Task: estimate the DFT-r2SCAN result for the (100) surface plane of titanium mononitride (TiN).
Answer: E_ads of OH (r2SCAN) -0.92 eV

Task: estimate the r2SCAN, against HSE06's band edges result for a cobalt-on-silicon substitution in tetragonal silicon disulfide.
Answer: depth of the donor charge transition level from the CBM 3.54 eV, energy of the defect's acceptor level (E_VBM = 0) 1.46 eV and deepest defect level measured from the nearest band edge 1.64 eV

Task: estimate the DFT-r2SCAN result for phosphorus in an interstitial position in MAX-phase Ta2GaC.
Answer: binding energy of a single interstitial P atom -1.81 eV, relaxation volume Ω_rel of an interstitial phosphorus atom 6.2 Å^3 and total magnetic moment of the cell with one extra P atom relative to the pristine cell 0.00 μB

Q: What does DFT-HSE06 give for Li3SnB5O10 (P-1)?
A: The calculated minimum direct band gap is 4.93 eV and the calculated electronic band gap E_g with SOC included is 4.88 eV.

Q: What does DFT-r2SCAN give for NiPt7N16 (R-3)?
A: The magnetic moment is 0.00 μ_B/atom.

Task: estimate the r2SCAN+rVV10 result for GaSnSb (P-3m1).
Answer: ρ 5.57 g/cm^3, energy relative to competing phases 70 meV atom⁻¹, E_coh per atom 3.17 eV per atom and total density of states (TDOS) at E_F 0.00 per eV per atom

Q: What does r2SCAN+rVV10 give for the (110) surface of K2HgGeTe4 (I-42m) (remark: may be polar)?
A: The γ_surf is 0.62 J/m².

Q: What does r2SCAN0 give for Ba8LaZr6TaO24 (Pm-3m)?
A: The ΔH_f is -3.54 eV per atom.